[r2SCAN meta-GGA] monoclinic Mg2Ag3Sn (P2/m, #10): unscreened Drude ħω_p = 5.16 eV, minimum Drude plasma frequency over polarization directions = 4.57 eV, position of the lowest plasmon resonance = 9.30 eV, LSPR quality factor −ε′/ε″ (λ = 633 nm) = 0.66, opaque-surface solar absorptance α_sol = 26 %, visible light transmittance of a 10 nm film = 16 %
[r2SCAN meta-GGA] Ca2Mg3Pd4 (Cmce): unscreened Drude ħω_p = 3.34 eV, minimum Drude plasma frequency over polarization directions = 3.15 eV, position of the lowest plasmon resonance = 8.44 eV, LSPR quality factor −ε′/ε″ (λ = 633 nm) = 0.89, opaque-surface solar absorptance α_sol = 31 %, visible light transmittance of a 10 nm film = 40 %
[r2SCAN meta-GGA] hexagonal Ta2VB6 (P6/mmm, #191): unscreened Drude ħω_p = 6.04 eV, minimum Drude plasma frequency over polarization directions = 5.44 eV, LSPR quality factor −ε′/ε″ (λ = 633 nm) = 0.91, opaque-surface solar absorptance α_sol = 27 %, visible light transmittance of a 10 nm film = 27 %, average imaginary part of the interband relative permittivity (800–2500 nm) = 57
[r2SCAN meta-GGA] inverse Heusler Fe2RuGe: unscreened Drude ħω_p = 4.92 eV, position of the lowest plasmon resonance = 9.00 eV, LSPR quality factor −ε′/ε″ (λ = 633 nm) = 0.12, opaque-surface solar absorptance α_sol = 43 %, visible light transmittance of a 10 nm film = 18 %, average imaginary part of the interband relative permittivity (800–2500 nm) = 21